crystal & space group & functional & result \\
\hline
Ca$_3$(BO$_3$)$_2$ & Pnnm & r2SCAN & electron effective mass m$_n$* (density of states) 0.58 m0; conduction band effective density of states N$_c$ at 300 K 1.1e+19 cm^-3; energy separation between the two lowest conduction bands 0.48 eV; effective mass of holes 5.0 m0; valence-band density-of-states effective mass 10 m0; valence-band effective DOS at 300 K 8.3e+20 cm^-3 \\
MoF$_3$ & R$\bar{3}$c & r2SCAN+U & electron effective mass m$_n$* (density of states) 7.4 m0; conduction band effective density of states N$_c$ at 300 K 5.1e+20 cm^-3; separation between the lowest conduction band and the next one of the same spin 0.00 eV; effective mass of holes 16 m0; valence-band density-of-states effective mass 18 m0; valence-band effective DOS at 300 K 1.9e+21 cm^-3 \\
ordered Ge$_{0.5}$Si$_{0.5}$As$_{0.5}$P$_{0.5}$ & P3m1 & r2SCAN+rVV10 & electron effective mass m$_n$* (density of states) 1.2 m0; conduction band effective density of states N$_c$ at 300 K 3.2e+19 cm^-3; energy separation between the two lowest conduction bands 0.20 eV; effective mass of holes 0.33 m0; valence-band density-of-states effective mass 0.57 m0; valence-band effective DOS at 300 K 1.1e+19 cm^-3 \\
CsNaHfBr$_6$ & P$\bar{3}$1c & r2SCAN+rVV10 & electron effective mass m$_n$* (density of states) 8.5 m0; conduction band effective density of states N$_c$ at 300 K 6.3e+20 cm^-3; energy separation between the two lowest conduction bands 0.00 eV; effective mass of holes 20 m0; valence-band density-of-states effective mass 20 m0; valence-band effective DOS at 300 K 2.2e+21 cm^-3 \\
PtBr$_4$ & P2/c & r2SCAN+rVV10 & electron effective mass m$_n$* (density of states) 2.8 m0; conduction band effective density of states N$_c$ at 300 K 1.2e+20 cm^-3; energy separation between the two lowest conduction bands 0.12 eV; effective mass of holes 1.6 m0; valence-band density-of-states effective mass 1.6 m0; valence-band effective DOS at 300 K 5.1e+19 cm^-3 \\
Hf$_2$ON$_2$ & P1 & r2SCAN & electron effective mass m$_n$* (density of states) 0.62 m0; conduction band effective density of states N$_c$ at 300 K 1.2e+19 cm^-3; energy separation between the two lowest conduction bands 1.37 eV; effective mass of holes 1.6 m0; valence-band density-of-states effective mass 2.4 m0; valence-band effective DOS at 300 K 9e+19 cm^-3 \\
C$_{16}$H$_{32}$N$_4$O$_8$S$_2$ & P$\bar{1}$ & r2SCAN+rVV10 & electron effective mass m$_n$* (density of states) 15 m0; conduction band effective density of states N$_c$ at 300 K 1.5e+21 cm^-3; energy separation between the two lowest conduction bands 0.90 eV; effective mass of holes 39 m0; valence-band density-of-states effective mass 18 m0; valence-band effective DOS at 300 K 1.9e+21 cm^-3 \\
KZnPdCl$_6$ & C2 & r2SCAN+rVV10 & electron effective mass m$_n$* (density of states) 14 m0; conduction band effective density of states N$_c$ at 300 K 1.2e+21 cm^-3; separation between the lowest conduction band and the next one of the same spin 0.05 eV; effective mass of holes 8.2 m0; valence-band density-of-states effective mass 6.4 m0; valence-band effective DOS at 300 K 4.1e+20 cm^-3 \\
CsInP$_2$O$_7$ & P2$_1$/c & r2SCAN & electron effective mass m$_n$* (density of states) 0.50 m0; conduction band effective density of states N$_c$ at 300 K 9e+18 cm^-3; energy separation between the two lowest conduction bands 1.06 eV; effective mass of holes 5.8 m0; valence-band density-of-states effective mass 5.4 m0; valence-band effective DOS at 300 K 3.2e+20 cm^-3 \\
karrooite (MgTi$_2$O$_5$) & Cmcm & r2SCAN & electron effective mass m$_n$* (density of states) 3.9 m0; conduction band effective density of states N$_c$ at 300 K 2e+20 cm^-3; energy separation between the two lowest conduction bands 0.11 eV; effective mass of holes 2.1 m0; valence-band density-of-states effective mass 3.8 m0; valence-band effective DOS at 300 K 1.9e+20 cm^-3 \\
CsCuScF6 & Imma & r2SCAN & electron effective mass m$_n$* (density of states) 11 m0; conduction band effective density of states N$_c$ at 300 K 9.2e+20 cm^-3; separation between the lowest conduction band and the next one of the same spin 3.18 eV; effective mass of holes 8.4 m0; valence-band density-of-states effective mass 10 m0; valence-band effective DOS at 300 K 8.3e+20 cm^-3 \\
Li4MnF7 & P-1 & r2SCAN+U & electron effective mass m$_n$* (density of states) 6.0 m0; conduction band effective density of states N$_c$ at 300 K 3.7e+20 cm^-3; separation between the lowest conduction band and the next one of the same spin 2.12 eV; opposite-spin CB edge relative to the overall CB minimum 0.27 eV; effective mass of holes 7.2 m0; valence-band density-of-states effective mass 6.7 m0 \\
ordered Hg$_{0.5}$Cd$_{0.5}$I$_2$ & P$\bar{4}$m2 & r2SCAN+rVV10 & electron effective mass m$_n$* (density of states) 0.27 m0; conduction band effective density of states N$_c$ at 300 K 3.6e+18 cm^-3; energy separation between the two lowest conduction bands 1.30 eV; effective mass of holes 1.2 m0; valence-band density-of-states effective mass 2.5 m0; valence-band effective DOS at 300 K 9.7e+19 cm^-3 \\
Rb$_3$U$_2$NpTe$_6$ & C2/m & r2SCAN+rVV10 & electron effective mass m$_n$* (density of states) 1.7 m0; conduction band effective density of states N$_c$ at 300 K 5.4e+19 cm^-3; separation between the lowest conduction band and the next one of the same spin 0.09 eV; effective mass of holes 4.9 m0; valence-band density-of-states effective mass 6.2 m0; valence-band effective DOS at 300 K 3.9e+20 cm^-3 \\
NaMgHgSb & F$\bar{4}$3m & r2SCAN & electron effective mass m$_n$* (density of states) 2.8 m0; conduction band effective density of states N$_c$ at 300 K 1.2e+20 cm^-3; energy separation between the two lowest conduction bands 0.71 eV; effective mass of holes 0.17 m0; valence-band density-of-states effective mass 1.2 m0; valence-band effective DOS at 300 K 3.5e+19 cm^-3 \\
KAg$_4$F$_7$ & Cm & r2SCAN & electron effective mass m$_n$* (density of states) 11 m0; conduction band effective density of states N$_c$ at 300 K 9.7e+20 cm^-3; separation between the lowest conduction band and the next one of the same spin 0.00 eV; effective mass of holes 7.2 m0; valence-band density-of-states effective mass 5.7 m0; valence-band effective DOS at 300 K 3.5e+20 cm^-3 \\